Simulation summary

the reaction C2H2* → CHC* + H* on Si-terminated tetragonal MoSi2(112); rev-vdW-DF2 (remark: not checked against measurements); reaction energy for separately adsorbed reactants and products -0.24 eV
8-formula-unit perovskite SrTiO₃ cell containing 1 Mg and 2 Ta in place of Ti atoms, stress-free P1 cell, most stable ordering found, pseudocubic frame with a ≤ b ≤ c, single-domain state at 0 K, strain held fixed; r2SCAN+rVV10 with PBEsol's Born charges and ε∞ (remark: this method missed its lab check; seems to include a switch that may be irreversible; the cell is polar, so this may be a frozen ferroelectric's response; its symmetry isn't settled; omits the quantum motion that keeps real SrTiO3 non-polar); effective dielectric constant along the b axis over a ±1 MV/cm field range 151; induced polarization along b at 1 MV/cm (stiffer sense) 10.38 μC cm⁻²; stored energy density ∫E dP from 0 to 1 MV/cm along b, on the stiffer side of the P–E curve 4.02 J/cm³; induced polarization ΔP at E = 1 MV/cm in the more polarizable sense of b 16.15 μC cm⁻²; energy stored per unit volume in a 1 MV/cm field along the softer of the ±b directions 4.00 J/cm³
amorphous SiO₂ with 1.4 × 10¹⁴ free OH groups/cm², etch step (*O)3Si(OH) + HCl(g) → (*O)3SiCl + H2O(g) (HCl replacing OH), four-coordinate Si site, Si-O = 1.62/1.63/1.65/1.66 Å in the initial state, 1.62 Å bond dissociates, 1.45 nm² periodic cell; rev-vdW-DF2//r2SCAN+rVV10 (remark: r2SCAN+rVV10 missed its lab check on barriers; one patch of a glass that a learned potential made; one site of one small amorphous model; the surface is metastable, as it has a lower form); intrinsic activation barrier (referenced to the adsorbed reactants) 1.05 eV; ETS (relative to separated reactants) 0.70 eV; ΔE‡_rev (adsorbed products → TS) 0.68 eV
TaN (space group P-6m2), WC structure, sheared on the (0001) plane in the [1-100] direction, all other stresses zero; DFT (PBEsol) (remark: not checked against measurements); shear strain (engineering) at peak stress 15.4 %
C₂H₅* on W(110), lateral cell area: 1.14 nm²; rev-vdW-DF2; eΦ at an adsorbate coverage of 0.9 per nm² 4.41 eV; mean Bader charge per adsorbate at 0.9 per nm² -0.50 e; eΦ at an adsorbate coverage of 2.6 per nm² 3.50 eV; mean Bader charge per adsorbate at 2.6 per nm² -0.55 e; eΦ at an adsorbate coverage of 3.5 per nm² 3.27 eV; mean Bader charge per adsorbate at 3.5 per nm² -0.58 e
wurtzite Zn0.67Mg0.33O with Ce on 4.17% of the cation sites and compensating vacancies on 4.17% of the cation sites, stress-free, one quasi-random Zn28Mg16Ce2O48 cell; r2SCAN+rVV10 (remark: not checked against measurements); static k value perpendicular to the c-axis at fixed strain 8.06; clamped static relative permittivity along the c axis 11.63
wurtzite GaN alloyed with Mg and Si at 8.33% and 8.33% of the cation sites, respectively, (0001) thin film under -2% biaxial strain, one quasirandom Ga₄₀Mg₄Si₄N₄₈ supercell, monodomain state; DFT (PBEsol) (remark: the same calculation in r2SCAN+rVV10 missed its lab check); piezoelectric charge constant d33,f of a clamped film, perpendicular to the film plane 1.36 pm/V
gaseous trimethoxoaluminium (Al(OMe)3), C atom (bonded to 3 H and O; one of 3 alike), isolated molecule; PBEsol ΔSCF on r2SCAN+rVV10 geometries (remark: its lab check passed, but lacked some of these elements); C 1s core ionization energy (vacuum-level reference, calibrated using one measured peak) 292.16 eV; carbon 1s core-electron binding energy shift (ΔCEBE) from C bonded to 4 H in gaseous CH₄ 1.32 eV
amorphous In₂O₃ (a-In₂O₃), In atom (bonded to 5 O at 2.08 to 2.27 Å) (the higher in coupling of 2 such), defect-free, melt-quenched sample 2; r2SCAN meta-GGA (remark: such values missed their lab check, which had only other elements; a learned potential made the glass); indium-115 quadrupolar coupling C_Q 170 MHz; quadrupolar asymmetry parameter ηQ 0.49
single Cr atom on freestanding monolayer 1H-WS₂ with one W and three adjacent S atoms removed from the upper face, binding site reached from above, in-plane periodic sheet, 77 atoms per cell excluding the adatom; HSE06+rVV10 on r2SCAN+rVV10 geometries; highest occupied level relative to vacuum on the atom side -5.91 eV; lowest unoccupied level relative to vacuum on the atom side -5.28 eV
gas-phase reaction Cu(NEt2) → Cu + NEt2; a collision-limit estimate on ωB97M(2)//PBE0-D3(BJ) (remark: not checked against measurements); log10 of an upper bound on the high-pressure rate constant in s⁻¹ at 200 °C -6.5; log10 of an upper bound on the high-pressure rate constant in s⁻¹ at 300 °C -2.5; log10 of an upper bound on the high-pressure rate constant in s⁻¹ at 400 °C 0.3
reaction MoF₂Cl₂(g) → MoF₂Cl(g) + Cl(g); r2SCAN-D4//ωB97X-D3(BJ) (remark: not checked against measurements); bond cleavage energy at 0 K 3.58 eV
Rh₂Si (space group Pnma), exactly stoichiometric; RPBE + transition-state theory with r2SCAN vibrations (remark: the same calculation in r2SCAN missed its lab check on diffusion in compounds; a lower path may exist); Ea of the net-transport (non-tracer) diffusivity of Rh along a at 300 °C 2.73 eV; log₁₀(Da / cm² s⁻¹) for net Rh transport at 100 °C (non-tracer) -37.5; log₁₀(Da / cm² s⁻¹) for net Rh transport at 300 °C (non-tracer) -24.6; log₁₀(Da / cm² s⁻¹) for net Rh transport at 400 °C (non-tracer) -21.1
the gas-phase reaction AlH2(CH3O) → AlH3 + HCHO; ωB97M-V//PBE0-D3(BJ) (remark: this method missed its lab check on main-group barriers; the saddle lies below the separated products); ΔH‡(298 K), single step 183.4 kJ/mol
a Si dangling bond (backed by two O and one Si) with added NH2 near the interface of SiO2 on Si(110), 1.4 Å into the amorphous SiO2 from interface 1; HISS (remark: one site in one model; the site was built around H, so may be tight; a lower structure may be missing; not checked against measurements); EB vs. free NH₂ radical, positive if bound, constant charge 0 4.47 eV; binding energy (positive if bound) relative to a free NH2 radical (Fermi level at the VBM of Si) 3.70 eV; binding energy (positive if bound) relative to a free NH2 radical (Fermi level at mid-gap of Si) 4.40 eV; binding energy (positive if bound) relative to a free NH2 radical (Fermi level at the CBM of Si) 4.47 eV
gaseous Sn(O)Me2⁺, doublet, cation of: dimethyloxotin; ωB97X-D3(BJ) (remark: the ion is at best metastable); stockholder (Hirshfeld) charge on Sn 0.93 e; stockholder (Hirshfeld) charge on O -0.16 e; q_Hirshfeld per Me ligand 0.12 e; unpaired spin population on tin from Hirshfeld analysis 0.02; unpaired spin population on oxygen from Hirshfeld analysis 0.95; spin population (Hirshfeld) of each Me ligand 0.02
the gas-phase ion-pair formation e⁻ + MoCl2Br2 → MoCl2Br⁺ + Br⁻ + e⁻; PBE0-D3(BJ)//ωB97X-D3(BJ) (remark: not checked against measurements); thermodynamic threshold (T = 0 K) 8.46 eV
monocation [Sr(OH)(H₂O)₇]⁺ in water solution, distorted square antiprismatic, singlet; B3LYP-D4/C-PCM with no outer waters; maximum harmonic frequency ω_max 3848 cm^-1
amorphous multicomponent oxide with In, Ga and Zn cations in a mole ratio of 1:1:4, Zn atom (bonded to 4 O; 3.85 Å from the defect) at interstitial H (charge -1; as H on metal; nearest metals In at 1.8 Å, Ga at 2.4 Å, Zn at 2.6 Å, Zn at 2.7 Å and Ga at 3.3 Å); r2SCAN meta-GGA (remark: such values missed their lab check; a learned potential made the glass; usually not the lowest form at this charge); C_Q(⁶⁷Zn) -20.5 MHz; quadrupolar asymmetry parameter ηQ 0.53
wurtzite ZnO alloyed with Li and Ga at 8.33% and 8.33% of the cation sites, respectively, stress-free, Zn₄₀Li₄Ga₄O₄₈ SQS supercell, one configuration; r2SCAN+rVV10; density (ρ) 5.521 g cm⁻³; effective polar phonon frequency perpendicular to the c axis 397 cm^-1; effective polar phonon frequency along the c axis 367 cm^-1
intermediate species formed as TiI₄ and N₂H₄ undergo gas-phase protonolysis to Ti(NH₂NH)I₃ and HI, singlet spin state, no reacting bonds other than H–N (old) and Ti–N (new); ωB97X-D3(BJ); d(H–I) for the bond formed by the reaction 2.32 angstrom; Mayer bond order of the H–I bond formed in the reaction 0.29
substrate-free ZrO₂ film 8 cation layers thick, cut parallel to the (101) plane of the non-polar Pbcn crystal, indices based on a 5.0 × 5.6 × 5.2 Å unit cell, bare surfaces; one-shot HSE06 on r2SCAN+rVV10 orbitals and geometries (remark: not checked against measurements; the Pbcn crystal isn't quite a minimum; the film left that phase as it relaxed, and what it became depends on the search); slab energy in excess of the bulk crystal divided by the total area of both surfaces 1.095 J m-2; energy measured from that of the bulk P21/c monoclinic structure 454.9 meV per cation
TiO₂ with a rutile-type crystal structure, pseudomorphic (101) film on RhO₂, P21/c phase, ideal rutile frame; DFT-LDA (remark: not checked against measurements); a-axis length 4.574 angstrom; b-axis lattice constant 4.428 angstrom; unit cell parameter c 2.930 angstrom; V_cell/Z 29.67 Å^3; largest departure of a unit-cell angle from 90° 1.1 °
polar orthorhombic HfO₂ with both Sn substitution (6.25% of cation sites) and uncompensated O-site vacancies (3.12% of O sites), stress-free, Hf₃₀Sn₂O₆₂ SQS supercell, one configuration; DFT (PBEsol) (remark: not checked against measurements); Hill-averaged bulk modulus 190 GPa; shear modulus (Voigt–Reuss–Hill average) 101 GPa